Simulation summary

Calculations on the point defect Ge_As (4-fold site) in La₂MnIr₄As₃ (P4̄m2, no. 115) (on 1 of 9 sublattice sites) with DFT (PBEsol) (remark: not the ground state) yield a mean density of states in a window of roughly ±0.4 eV centred on E_F of 0.615 states/eV per atom, a spin polarization near the Fermi level of 4.99 %, a net spin magnetic moment per cell of 6.155 μ_B and a largest local spin magnetic moment μ_spin of 2.168 μ_B.
Calculations on TiW3 (Fm-3m) with HSE06 hybrid DFT yield a mean density of states in a window of roughly ±0.4 eV centred on E_F of 0.690 states/eV per atom.
With DFT-LDA, we obtain for a (100)-oriented surface of SrSbO₂Cl (Cmcm, no. 63) (11.3 Å thin film) an E_vac − E_VBM of 6.32 eV.
Calculations on the point defect Al_Zn (12-fold site) in YPd₄Zn₈ (C2/m, no. 12) (on 1 of 16 sublattice sites) with r2SCAN meta-GGA yield a unit cell dimension a of 10.21 Å, a unit-cell parameter b of 8.699 Å, a cell length c of 5.402 Å, an average distance from the dopant site to its 12 nearest neighbors of 2.806 Å and a relative variation of the volume per atom of 0.092 %.
Calculations on NiCu₂Al₂ (Cm, no. 8) with MACE-MPA-0 (machine-learned potential) yield a V/N of 12.5 Å^3/atom.
With DFT-LDA, we obtain for a (001)-oriented surface of Au₆Ag₅Cu (Immm, no. 71) (18.2 Å thin film) a work function Φ of 4.96 eV.
Calculations on Mg₃AgCu₂ (P4/mmm, no. 123) with r²SCAN+SOC yield a calculated bandgap of 0.00 eV.
Calculations on Hf3Zr4N7 (R3) with mBEEF yield a mean density of states in a window of roughly ±0.4 eV centred on E_F of 0.325 states/eV per atom.